DFT results

Task: estimate the r2SCAN ΔSCF on r2SCAN+rVV10 geometries result for a surface Hf atom (bonded to 6 O, and to N of the adsorbate; 1.5 Å below the adsorbate-free surface's top heavy atom) beside intact adsorbed HNEt2 on hydroxylated ($\bar{1}$11) surface of monoclinic HfO$_2$ with 2.3 terminal and 2.3 bridging OH groups per nm² (adsorbed at a surface density of 0.76 × 10¹⁴ per cm²) (remark: its lab check passed, but had no case like this; less sure for a transition metal in a compound).
Answer: Hf 4f7/2 core-level shift with respect to the substrate line 0.16 eV, ΔBE_initial(Hf 4f7/2) vs. substrate peak 0.11 eV and relaxation contribution to the Hf 4f7/2 chemical shift with respect to the substrate peak 0.05 eV